[La(HSO4)(H2O)7]2+ in water (square antiprismatic, singlet, ligand bound by 1 sulfuryl O, protonated at sulfuryl O; ligand, in any protonation state: sulfate) was studied in B3LYP-D4/C-PCM with 12 explicit outer waters, where its average La–O(sulphuryl) bond distance equals 2.611 Å, its mean La–O(H2O) bond length equals 2.634 Å, its H-bond count with outer waters (solute as donor) equals 11 and its number of solute–outer water hydrogen bonds with the solute as acceptor equals 4. a single W atom adsorbed on a pseudomorphic Ta bilayer on Mo(110) was studied in transition-state theory on PBEsol with r2SCAN+rVV10's prefactor (remark: not checked against measurements; the added element's arrangement is assumed), where its hop frequency per pathway in the easiest direction at 25 °C equals 46 s⁻¹, its hop frequency per pathway in the easiest direction at 100 °C equals 6200 s⁻¹, its hop frequency per pathway in the easiest direction at 250 °C equals 1.7e+06 s⁻¹ and its hop frequency per pathway in the easiest direction at 400 °C equals 3.8e+07 s⁻¹. the reaction Al(CH3CH(CH2)CH3)2* + ZrCpCl3* → Al(CH3CH(CH2)CH3)2Cl* + ZrCpCl2* on Al-terminated D023-ZrAl3(110) was studied in harmonic transition-state theory on r2SCAN+rVV10//rev-vdW-DF2 (remark: the same calculation in rev-vdW-DF2 missed its lab check on barriers; only an estimate, as no saddle converged), where its log10 of the site-normalized forward rate constant in s⁻¹ at unit coverages, 200 °C equals 9.1, its log10 of the site-normalized forward rate constant in s⁻¹ at unit coverages, 300 °C equals 9.7, its log10 of the site-normalized forward rate constant in s⁻¹ at unit coverages, 400 °C equals 10.2 and its log10 of the reverse reaction rate per site in s⁻¹ at unit coverages and 300 °C equals 6.3. Zn-site Ta in ordered Mg0.5Zn0.5Se (P-4m2, #115) (ordered alloy) was studied in r2SCAN+rVV10 with HSE06 band edges (remark: spin-orbit coupling matters here, and is left out; less sure for a partly filled d or f shell; an unsure finite-size correction; the host's gap may be too narrow), where its (2+/3+) CTL above the VBM equals 0.59 eV and its (2+/3+) CTL below the CBM equals 2.35 eV. Within r2SCAN+rVV10, Be-doped antipolar orthorhombic Pbca ZrO2 with 3.12% Be on the cation sites and 1.56% charge-compensating O vacancies on the O sites (Zr31BeO63 SQS supercell, one configuration, matched to the polar phase's (001) plane at -2% biaxial strain, own lowest-energy orientation) is found to have an ECN of Be of 3.0, an average length of bonds to Be of 1.570 Å, an ECN of Zr of 6.7, an average length of bonds to Zr of 2.147 Å, an ECN of O of 3.3 and an average length of bonds to O of 2.116 Å. Within RPBE, Mn substituting for Al at the coincidence interface of Al-terminated θ-CuAl2(001) with Ti(0001) (1 solute per 1.08 nm², 3:15 surface unit cell match, twist angle 15°, Ti strain 0.1% and -3.6%) (remark: not checked against measurements; an idealized interface, with no sites tried inside the Ti; the partner has distorted; the interface was relaxed in a higher electronic state) is found to have an impurity segregation energy at the most favourable site with respect to a substitutional lattice site in bulk CuAl2 (negative = exothermic) of -0.14 eV. V_O near the GeO2/Ge(110) interface (d = 5.2 Å from interface 1 into a-GeO2, local coordination 2 × Ge) was studied in HSE06 (remark: one site in one model), where its integrated spin density in charge state +1 equals 1 Bohr magnetons, its shortest Ge-Ge distance across the vacancy in charge state +1 equals 4.30 Å and its highest Hirshfeld atomic spin density, on Ge, q = +1 equals 0.56 Bohr magnetons. [WO(C6H4O2)2(OH)]⁻(aq) (distorted octahedral, singlet, ligand bound by 4 phenolic O; ligand, in any protonation state: catecholate) was studied in ωB97M-V/SMD//B3LYP-D4 with no outer waters, where its lowest Wiberg bond order from W to the ligand's phenolic O equals 0.47, its highest Wiberg bond order from W to the ligand's phenolic O equals 0.74, its Wiberg bond order between W and the oxo ligand equals 1.71 and its tungsten–hydroxo Wiberg bond order (WBO) equals 0.84.